{"compound": "CdHgZn3S5 (11-20)", "space_group": "R3m, no. 160", "system": "5.9 Å thick", "method": "SevenNet-0 (machine-learned potential)", "surface energy [J/m²]": 0.33}
{"compound": "In2O3 (indium oxide)", "space_group": "C2/c, no. 15", "system": "(001) face, 7.9 Å thick", "method": "r2SCAN meta-GGA", "remark": "doubtful: it includes the strain energy of another functional's geometry", "surface energy [J/m²]": 0.96}
{"compound": "PtPdTe4", "space_group": "P21/c", "system": "(001) surface, 13.3 Å film", "method": "DFT (PBEsol)", "surface energy [J/m²]": 0.40}
{"compound": "MoAl5 (10-10)", "space_group": "P6322, no. 182", "system": "4.2 Å thick", "method": "MACE-MPA-0 (machine-learned potential)", "surface energy [J/m²]": 1.84}
{"compound": "Hf4ZrC2N3", "space_group": "Imm2", "system": "(010) surface, 4.6 Å film", "method": "DFT (PBE)", "surface energy [J/m²]": 1.68}
{"compound": "TlAlSSe (11-20)", "space_group": "R3m, no. 160", "system": "3.7 Å thick", "method": "DFT (PBE)", "remark": "doubtful: it includes the strain energy of another functional's geometry", "surface energy [J/m²]": -0.03}
{"compound": "YInScAlN4 (010)", "space_group": "Cm, no. 8", "system": "8.8 Å thick", "method": "DFT (PBE)", "surface energy [J/m²]": 1.07}
{"compound": "Sc4AlN5 (010)", "space_group": "Immm, no. 71", "system": "4.4 Å thick", "method": "r2SCAN meta-GGA", "surface energy [J/m²]": 1.22}
{"compound": "CrB-type strontium monosilicide (001)", "system": "12.1 Å thick", "method": "SevenNet-0 (machine-learned potential)", "surface energy [J/m²]": 0.51}
{"compound": "L10 FePd", "space_group": "P4/mmm", "system": "(110) surface, 7.7 Å film", "method": "AM05", "remark": "doubtful: it includes the strain energy of another functional's geometry", "surface energy [J/m²]": 2.21}
{"compound": "CsSeO4 (001)", "space_group": "I41/amd, no. 141", "system": "14.6 Å thick", "method": "DFT (PBE)", "remark": "doubtful: it includes the strain energy of another functional's geometry", "surface energy [J/m²]": 0.07}
{"compound": "Al2O3 (alumina)", "space_group": "Pbcn, no. 60", "system": "(100) face, 14.2 Å thick", "method": "DFT (PBE)", "surface energy [J/m²]": 1.29, "experiment": "Al2O3 (phase not stated): mean surface energy 0.905 J/m² (face)"}
{"compound": "MnCoAl2", "space_group": "P4/mmm", "system": "(110) surface, 4.0 Å film", "method": "DFT (PBEsol)", "surface energy [J/m²]": 2.28}
{"compound": "TaNbP2 (11-20)", "space_group": "P-6m2, no. 187", "system": "10.0 Å thick", "method": "MACE-MPA-0 (machine-learned potential)", "surface energy [J/m²]": 2.02}
{"compound": "Li7Sn2 (110)", "space_group": "Cmmm, no. 65", "system": "11.9 Å thick", "method": "PET-MAD-S 1.6 (machine-learned potential)", "surface energy [J/m²]": 1.07}
{"compound": "Ni3Sn", "space_group": "Pmmn", "system": "(100) surface, 6.3 Å film", "method": "r2SCAN meta-GGA", "remark": "doubtful: it includes the strain energy of another functional's geometry", "surface energy [J/m²]": 1.58}
{"compound": "zincblende indium antimonide (110)", "space_group": "F-43m, no. 216", "system": "4.7 Å thick", "method": "PBE+D3(BJ)", "remark": "doubtful: it includes the strain energy of another functional's geometry", "surface energy [J/m²]": 0.46}
{"compound": "baddeleyite-type TiO2", "space_group": "P21/c", "system": "(001) surface, 10.0 Å film", "method": "r2SCAN meta-GGA", "surface energy [J/m²]": 0.90, "experiment": "TiO2 (rutile, P42/mnm): mean surface energy 2.2 J/m² (surface enthalpy)"}
{"compound": "TiSnSe (11-20)", "space_group": "P3m1, no. 156", "system": "8.4 Å thick", "method": "DFT (PBE)", "remark": "doubtful: it includes the strain energy of another functional's geometry", "surface energy [J/m²]": 0.82}
{"compound": "Ba2Bi2O2Se3", "space_group": "C2/m", "system": "(010) surface, 8.3 Å film", "method": "DFT (PBEsol)", "surface energy [J/m²]": 0.54}
{"compound": "MoSi3C4", "space_group": "P3m1", "system": "(11-20) surface, 4.6 Å film", "method": "DFT (PBEsol)", "surface energy [J/m²]": 2.50}
{"compound": "KLaTiO4 (100)", "space_group": "P4/nmm, no. 129", "system": "3.8 Å thick", "method": "MACE-MPA-0+D3(BJ) (machine-learned potential)", "surface energy [J/m²]": 0.92}
{"compound": "CoGe", "space_group": "Pm-3m", "system": "(110) surface, 10.2 Å film", "method": "DFT (PBEsol)", "surface energy [J/m²]": 0.80}
{"compound": "RhCoAl2", "space_group": "P4/mmm", "system": "(110) surface, 8.3 Å film", "method": "PET-OMat-S (machine-learned potential)", "surface energy [J/m²]": 1.90}
{"compound": "Fe3Co2", "space_group": "R-3m", "system": "(0001) surface, 12.3 Å film", "method": "SevenNet-0 (machine-learned potential)", "surface energy [J/m²]": 2.33}
{"compound": "ZnGeN2 (zinc germanium nitride)", "space_group": "R3m, no. 160", "system": "(11-20) face, 4.8 Å thick", "method": "PET-OMat-S+D3(BJ) (machine-learned potential)", "surface energy [J/m²]": 1.64}
{"compound": "GeSiN2O (100)", "space_group": "P21, no. 4", "system": "9.7 Å thick", "method": "DFT (PBE)", "surface energy [J/m²]": 1.60}
{"compound": "TiTaRu2 (110)", "space_group": "P4/mmm, no. 123", "system": "6.5 Å thick", "method": "DFT (PBEsol)", "surface energy [J/m²]": 2.60}
{"compound": "tetragonal germanium dioxide (001)", "system": "5.8 Å thick", "method": "PBE+D3(BJ)", "remark": "doubtful: it includes the strain energy of another functional's geometry", "surface energy [J/m²]": 1.50}
{"compound": "RuNi3N", "space_group": "C2/m", "system": "(010) surface, 8.9 Å film", "method": "r2SCAN+rVV10", "remark": "doubtful: it includes the strain energy of another functional's geometry", "surface energy [J/m²]": 2.85}
{"compound": "NbMoN2 (11-20)", "space_group": "P-6m2, no. 187", "system": "8.9 Å thick", "method": "DFT-LDA", "remark": "doubtful: it includes the strain energy of another functional's geometry", "surface energy [J/m²]": 2.16}
{"compound": "ZrSn2 (010)", "space_group": "Fddd, no. 70", "system": "7.3 Å thick", "method": "PET-OMAD-S (machine-learned potential)", "surface energy [J/m²]": 1.19}